Calculated properties

- cubic YNaRbCsCl6 (space group F-43m), (001)-plane biaxial strain: -1.6%: r²SCAN CBM effective mass 1.42 m₀
- CdCoAl4O8 (space group F-43m): LDA+U maximum spin magnetic moment on a single atom 2.590 Bohr magnetons
- tetragonal Ir3MoHf4 (space group I4/mmm): GGA-PBEsol calculated band gap 0.00 eV
- tetragonal Cu3Ag5 (space group I4mm): PET-OMAD-S (machine-learned potential) C44 56.74 GPa, Hill-averaged Poisson ratio 0.358, polycrystalline longitudinal sound velocity 4.171 km/s, polycrystalline transverse sound velocity 1.964 km/s, Debye temperature from elastic constants 268.7 K